DFT results

Ca<sub>4</sub>Ru<sub>2</sub>O<sub>9</sub> (100) (No. 14), terminated by half a layer of Ca, with O and Ca beneath
functional: r2SCAN meta-GGA
E<sub>surf</sub>: 1.34 J/m^2

beta-FeP<sub>4</sub> (131), P-terminated, with P and Fe beneath
functional: r2SCAN meta-GGA
E<sub>surf</sub>: 1.14 J/m^2

BaCu<sub>2</sub>O<sub>2</sub> (101) (No. 141), terminated by half a layer of Cu, with BaO beneath
functional: r2SCAN meta-GGA
E<sub>surf</sub>: 0.84 J/m^2

Ba<sub>3</sub>NbP<sub>3</sub>O (011) (No. 62), BaP-terminated, with BaP and NbO beneath
functional: r2SCAN+rVV10
E<sub>surf</sub>: 0.79 J/m^2